Simulation summary

Ag3Mg5 [I4/mcm, no. 140]; DFT (r2SCAN); bare conduction-electron plasma energy Ep: 4.83 eV; smallest principal value of unscreened ħω_p: 4.77 eV; lowest-energy plasmon: 9.99 eV; localised surface plasmon Q factor (−ε1/ε2) for 633 nm light: 1.7; solar energy absorption of an opaque layer: 18 %; light transmittance τv of a 10 nm layer: 20 %
SnMgSc [P6_3/mmc, no. 194]; DFT (r2SCAN); bare conduction-electron plasma energy Ep: 3.43 eV; smallest principal value of unscreened ħω_p: 2.91 eV; lowest-energy plasmon: 13.83 eV; solar energy absorption of an opaque layer: 47 %; light transmittance τv of a 10 nm layer: 30 %; hyperbolic bandwidth: 0.00 eV
IrRhP [F-43m, no. 216]; DFT (r2SCAN); bare conduction-electron plasma energy Ep: 7.40 eV; lowest-energy plasmon: 22.04 eV; solar energy absorption of an opaque layer: 38 %; light transmittance τv of a 10 nm layer: 29 %; avg. Im ε_inter for λ from 800 to 2500 nm: 12
Cu3NiY4 [Pm, no. 6]; DFT (r2SCAN); bare conduction-electron plasma energy Ep: 2.88 eV; smallest principal value of unscreened ħω_p: 2.77 eV; lowest-energy plasmon: 12.79 eV; localised surface plasmon Q factor (−ε1/ε2) for 633 nm light: 0.38; solar energy absorption of an opaque layer: 39 %; light transmittance τv of a 10 nm layer: 32 %